Computed values

| compound | symmetry | theory | result |
|---|---|---|---|
| Rb2CaMgBr6 | No. 225 | r2SCAN+rVV10 | electrons per atom (filled shells, Rb 4p) 6.0; band centre from the valence band top (filled shells, Rb 4p) -9.45 eV; electrons per atom (filled shells, Br 4p) 5.8; band centre from the valence band top (filled shells, Br 4p) -1.33 eV |
| La2MnCuN | P4/mmm | r2SCAN meta-GGA | electrons per atom (filled shells, Cu 3d) 9.7; band centre from the Fermi level (filled shells, Cu 3d) -2.83 eV; electrons per atom (filled shells, N 2p) 4.1; band centre from the Fermi level (filled shells, N 2p) -4.06 eV |
| LuCrOS2 | No. 12 | r2SCAN meta-GGA | electrons per atom (filled shells, Lu 5d) 1.3; band centre from the valence band top (filled shells, Lu 5d) -4.15 eV; electrons per atom (filled shells, Lu 4f) 14; band centre from the valence band top (filled shells, Lu 4f) -4.49 eV; electrons per atom (filled shells, Cr 3d) 4.5; band centre from the valence band top (filled shells, Cr 3d) -2.58 eV |
| CsSi(P2O7)F | No. 4 | r2SCAN meta-GGA | electrons per atom (filled shells, O 2p) 5.1; band centre from the valence band top (filled shells, O 2p) -3.24 eV; electrons per atom (filled shells, F 2p) 5.7; band centre from the valence band top (filled shells, F 2p) -3.37 eV |
| BaRhIn4 | No. 63 | r2SCAN meta-GGA | electrons per atom (filled shells, Ba 5p) 5.9; band centre from the Fermi level (filled shells, Ba 5p) -13.40 eV; electrons per atom (filled shells, Rh 4d) 8.5; band centre from the Fermi level (filled shells, Rh 4d) -2.06 eV; electrons per atom (filled shells, In 5s) 1.2; band centre from the Fermi level (filled shells, In 5s) -5.20 eV |
| Na2CaNpBr8 | No. 10 | r2SCAN+U | electrons per atom (filled shells, Np 6d) 2.2; electrons per atom (filled shells, Np 5f) 3.8; band centre from the valence band top (filled shells, Np 5f) -1.50 eV; electrons per atom (filled shells, Br 4p) 5.5; band centre from the valence band top (filled shells, Br 4p) -1.46 eV |
| Ti6Fe5Rh | No. 65 | r2SCAN meta-GGA | electrons per atom (filled shells, Ti 3d) 2.9; band centre from the Fermi level (filled shells, Ti 3d) -2.24 eV; electrons per atom (filled shells, Fe 3d) 6.9; band centre from the Fermi level (filled shells, Fe 3d) -1.92 eV; electrons per atom (filled shells, Rh 4d) 8.3; band centre from the Fermi level (filled shells, Rh 4d) -3.70 eV |
| C28H18Br4CuF2N2O2 | No. 5 | r2SCAN+rVV10 | electrons per atom (filled shells, C 2p) 2.7; band centre from the valence band top (filled shells, C 2p) -5.43 eV; electrons per atom (filled shells, O 2p) 4.7; band centre from the valence band top (filled shells, O 2p) -4.26 eV; electrons per atom (filled shells, Br 4p) 5.0; band centre from the valence band top (filled shells, Br 4p) -2.86 eV |
| (SCl3)(AsF6) | P212121 | r2SCAN+rVV10 | electrons per atom (filled shells, As 4s) 0.6; band centre from the valence band top (filled shells, As 4s) -8.91 eV; electrons per atom (filled shells, As 4p) 0.9; band centre from the valence band top (filled shells, As 4p) -5.10 eV; electrons per atom (filled shells, S 3p) 2.6; band centre from the valence band top (filled shells, S 3p) -4.73 eV |
| Y6Ag5Sb | No. 71 | r2SCAN meta-GGA | electrons per atom (filled shells, Y 4d) 2.1; band centre from the Fermi level (filled shells, Y 4d) -2.07 eV; electrons per atom (filled shells, Ag 4d) 9.7; band centre from the Fermi level (filled shells, Ag 4d) -5.22 eV; electrons per atom (filled shells, Sb 5s) 1.5; band centre from the Fermi level (filled shells, Sb 5s) -10.20 eV |
| Fr2SbCl5 | No. 107 | r2SCAN+rVV10 | electrons per atom (filled shells, Sb 5s) 1.8; band centre from the valence band top (filled shells, Sb 5s) -7.22 eV; electrons per atom (filled shells, Sb 5p) 2.1; electrons per atom (filled shells, Cl 3p) 5.5; band centre from the valence band top (filled shells, Cl 3p) -1.88 eV |
| Pd3AuAs8 | No. 148 | r2SCAN meta-GGA | electrons per atom (filled shells, As 4p) 3.4; band centre from the Fermi level (filled shells, As 4p) -3.72 eV |